First-principles data

DFT-LDA predicts that 1T'-TaTe₂ [C2/m] (at 4.5 GPa) has a density of states within about 0.2 eV of the Fermi level of 0.366 states/eV per atom.

DFT-LDA predicts that Al3 Fe5 [Im3̄m] (-1% equibiaxial strain in (001)) has a density of states within about 0.2 eV of the Fermi level of 0.920 states/eV per atom, a spin polarisation near the Fermi level of -38.86 %, a largest spin moment on one atom of 2.045 μB, a magnetocrystalline anisotropy (positive for an easy axis) of -0.008 meV/atom, a magnetocrystalline anisotropy per volume (positive for an easy axis) of -0.121 MJ/m³ and an orbital moment of the most magnetic element of 0.029 μB.

r2SCAN+rVV10 predicts that Cr1 Fe1 Nd2 O6 [P4/mmm] has a density of states within about 0.2 eV of the Fermi level of 1.208 states/eV per atom, a spin polarisation near the Fermi level of 80.79 % and a largest spin moment on one atom of 3.695 μB.

mTASK predicts that Co5 Pd2 Pt3 [P3m1] has a density of states within about 0.2 eV of the Fermi level of 0.713 states/eV per atom, a spin polarisation near the Fermi level of -60.74 % and a largest spin moment on one atom of 2.317 μB.

LAK gives Cu1 Ir1 Ti6 [I4/mmm] a density of states within about 0.2 eV of the Fermi level of 0.869 states/eV per atom.

HISS predicts that Mn2Ni2Au [P4/mbm] has a density of states within about 0.2 eV of the Fermi level of 0.363 states/eV per atom, a spin polarisation near the Fermi level of -38.62 % and a largest spin moment on one atom of 4.081 μB.

r2SCAN meta-GGA predicts that Pt7 Ta1 [Fm3̄m] (using the TaIr₇ cell parameters) has a density of states within about 0.2 eV of the Fermi level of 0.830 states/eV per atom.

TASK gives Nb3Ga2 [P4/mbm] (on the lattice of Nb3Sn2) a density of states within about 0.2 eV of the Fermi level of 0.435 states/eV per atom.

HSE06 hybrid DFT gives Pt3 S3 Se2 Te1 [Cm] (-1.6% equibiaxial strain in (001)) a density of states within about 0.2 eV of the Fermi level of 0.103 states/eV per atom.

r2SCAN+SOC predicts that Cd4 Cu2 La3 [C2/m] (using the La₃Cu₂Zn₄ cell parameters) has a density of states within about 0.2 eV of the Fermi level of 0.774 states/eV per atom.

GGA-PBEsol gives C1 In2 Ta2 [R3̄m] a density of states within about 0.2 eV of the Fermi level of 0.374 states/eV per atom, a shear modulus (Hill average) of 76.77 GPa, a Young's modulus (Hill average) of 195.5 GPa, an elastic constant C11 of 257.5 GPa, an elastic constant C12 of 76.94 GPa and an elastic constant C13 of 84.94 GPa.

r2SCAN meta-GGA gives Fe2 Se4 Sr1 [I4/m] (+1.6% equibiaxial strain in (001)) a density of states within about 0.2 eV of the Fermi level of 0.477 states/eV per atom, a spin polarisation near the Fermi level of 85.05 % and a largest spin moment on one atom of 2.841 μB.